DFT results

| crystal | space group | case | theory | remark | result |
|---|---|---|---|---|---|
| tetragonal MgScAl₆ | #123 | +1% biaxial strain in the (001) plane | revTPSS | - | calculated Eg 0.00 eV |
| orthorhombic Ir₂AgRu₄ | #44 | - | r²SCAN | - | DOS within ~0.2 eV of EF 0.963 states/eV per atom |
| RhCu | Pm-3m | - | PET-OMat-S (machine-learned potential) | - | arithmetic mean of the Voigt and Reuss shear moduli 35.86 GPa; isotropic Young's modulus in the Voigt–Reuss–Hill (VRH) scheme 100.6 GPa; stiffness matrix element C11 173.9 GPa; stiffness matrix element C12 172.8 GPa; stiffness matrix element C44 117.0 GPa; Poisson's ratio from the Hill-averaged bulk and shear moduli 0.403 |
| monoclinic SnNi₂SeS₂ | #12 | - | GGA-PBEsol | - | DOS within ~0.4 eV of EF 0.539 states/eV per atom |
| trigonal SnIn₄Te₇ | #164 | - | r²SCAN+rVV10 | doubtful: two programs disagree under rev-vdW-DF2 | mean atomic volume 31.5 Å³ per atom |
| trigonal Pt₂Pd₃Si₄ | #156 | at 2.5 GPa | HISS | - | DOS within ~0.2 eV of EF 0.242 states/eV per atom |
| trigonal CaMg₅As₄ | #164 | -1% biaxial strain in the (0001) plane | GGA-PBEsol | - | mean atomic volume 21.7 Å³ per atom |
| monoclinic PdTe₅ | #12 | -2% biaxial strain in the (001) plane | PET-OMat-S (machine-learned potential) | - | strain energy 3.219 meV per atom; direction-averaged in-plane stress σip (positive for tension) -0.865 GPa |